At the DFT-r2SCAN level, SnCrAuS3 (space group Cmcm) shows a magnetization M of 0.0 μB/atom.
According to r2SCAN+U, PuZnCsCl6 (space group P312) has a magnetization M of 0.6 μB/atom.
At the DFT-r2SCAN level, Cu3MnCa2As4 (space group P-4m2) shows a magnetization M of 0.0 μB/atom.
According to r2SCAN+rVV10, BiEuSr2Na3P2 (space group Amm2) has a magnetization M of 0.8 μB/atom.
According to r2SCAN+rVV10, Ce3SrS6 (space group P2_1/m) has a magnetization M of 0.2 μB/atom.
According to DFT-r2SCAN, Zr3Co6Ga2 (space group Im-3m) has a magnetization M of 0.7 μB/atom.
At the DFT-r2SCAN level, IrHgF6 (space group R-3) shows a magnetization M of 0.0 μB/atom.
According to r2SCAN+U+rVV10, cesium hexabromotungstate(IV) (space group Fm-3m) has a magnetization M of 0.0 μB/atom.
According to DFT-r2SCAN, NbInEuBaO6 (space group F-43m) has a magnetization M of 0.7 μB/atom.
At the DFT-r2SCAN level, VZn3 (space group P4/mmm) shows a magnetization M of 0.0 μB/atom.
At the r2SCAN+rVV10 level, PaCdTlBr6 (space group P-31c) shows a magnetization M of 0.2 μB/atom.
According to r2SCAN+U+rVV10, Cu3K4Br10 (space group I4/mmm) has a magnetization M of 0.0 μB/atom.